First-principles data

Pd3In2Sn3 (space group R-3m, #166) | rev-vdW-DF2 | average DOS within approximately ±0.2 eV of the Fermi level 0.358 states/eV per atom
CaB2O3F2 (space group P31m, #157), constrained to the SrB2O3F2 lattice | HSE06+BSE | binding energy of the lowest Q = 0 exciton 1.106 eV | optical gap (lowest bright exciton) 7.326 eV | index of refraction at 589 nm (excitons included) 1.642
La3NbO7 (space group Cmcm, #63), ε_[010] = +1.6%, uniaxial | HSE06 | maximum first-shell Nb–neighbour separation r_max 1.992 Å | mean ε_trans -0.320 %
Mg2Au2Ga (space group P4/mbm, #127) | LDA | atomic volume 17.7 Å³/atom